## bare (101) surface of anatase TiO2, Xe atom (no bond to the surface) of reacted XeF2 (split into Xe (with no bond to the surface) and 2 × F (on Ti)), coverage 0.86 per nm²
HSE06 ΔSCF on r2SCAN+rVV10 geometries results
remark: not checked against measurements; other products may be lower
Xe 3d5/2 binding energy shift relative to Xe bonded to 2 F in gas-phase XeF2: -5.06 eV